Simulation summary

1. tetragonal Rh2Mn3Li2O10 [I41]: r2SCAN+U bulk modulus 128 GPa
2. tetragonal IrNiSbO6 [P42nm]: r2SCAN+U bulk modulus 215 GPa
3. K2CoN [I4/mcm]: DFT (r2SCAN) bulk modulus 26 GPa
4. tetragonal CuCl2 [I41/a]: DFT (r2SCAN) bulk modulus 17 GPa
5. orthorhombic IrNi2Mg2Li2O8 [Cmm2]: r2SCAN+U bulk modulus 125 GPa
6. monoclinic WAlO2Cl4 [C2/m]: r2SCAN+U+rVV10 bulk modulus 46 GPa
7. monoclinic Cd4TeSe3 [Cm]: r2SCAN+rVV10 bulk modulus 51 GPa
8. trigonal Pd5Ni [P-3m1]: DFT (r2SCAN) bulk modulus 183 GPa